{"compound": "Cu₃NiLa₄", "space_group": "#25", "method": "r²SCAN", "zz component of the Ni electric-field-gradient tensor in its principal axis system [×10²¹ V/m²]": -4.68, "Ni-site field-gradient asymmetry parameter": 0.04, "magnitude of e²qQ/h at the Ni site [MHz]": 18.3, "highest pure quadrupole resonance frequency of nickel [MHz]": 9.18}
{"compound": "InO₂F₄", "space_group": "#12", "method": "r²SCAN+rVV10 shifted to the HSE06 gap", "static index of refraction (electronic only)": 1.93, "high-frequency dielectric constant": 3.74, "optical constant n at 589 nm": 2.21, "birefringence in the long-wavelength limit": 0.728, "optical birefringence at 589 nm": 1.167, "direct-transition absorption onset at α = 1 × 10⁴ cm⁻¹ [eV]": 2.50}
{"compound": "Li2LaAlO4", "space_group": "I-42m", "method": "r²SCAN", "zz component of the O electric-field-gradient tensor in its principal axis system [×10²¹ V/m²]": -0.65, "O-site field-gradient asymmetry parameter": 0.95, "magnitude of e²qQ/h at the O site [MHz]": 0.402, "highest pure quadrupole resonance frequency of oxygen [MHz]": 0.107}
{"compound": "OsCuBa₂O₆", "space_group": "#139", "method": "r²SCAN+U", "zz component of the Ba electric-field-gradient tensor in its principal axis system [×10²¹ V/m²]": -1.51, "Ba-site field-gradient asymmetry parameter": 0.00, "magnitude of e²qQ/h at the Ba site [MHz]": 8.64, "highest pure quadrupole resonance frequency of barium [MHz]": 4.32, "zz component of the Cu electric-field-gradient tensor in its principal axis system [×10²¹ V/m²]": -18.9, "Cu-site field-gradient asymmetry parameter": 0.00}
{"compound": "SrMo3O6(PO4)2", "space_group": "P21/m", "method": "r²SCAN+U shifted to the HSE06 gap", "static index of refraction (electronic only)": 2.01, "high-frequency dielectric constant": 4.03, "optical constant n at 589 nm": 2.09, "birefringence in the long-wavelength limit": 0.147, "optical birefringence at 589 nm": 0.197, "direct-transition absorption onset at α = 1 × 10⁴ cm⁻¹ [eV]": 2.60}
{"compound": "MgGeB2O6", "space_group": "C2/c", "method": "r²SCAN", "formation energy per atom [eV per atom]": -2.39}
{"compound": "Ag₃Pd₂Sr₂", "space_group": "#12", "method": "r²SCAN", "remark": "metallic, and in good metals electrons carry most of the heat", "B/G": 3.54, "P-wave velocity VP [km/s]": 3.39, "transverse acoustic velocity [km/s]": 1.53, "average acoustic velocity [km/s]": 1.73, "Debye temperature (ΘD) [K]": 182, "κ_min [W m⁻¹ K⁻¹]": 0.45}
{"compound": "TlCeSiS4", "space_group": "P-1", "method": "r²SCAN+rVV10", "formation energy per atom [eV per atom]": -1.37}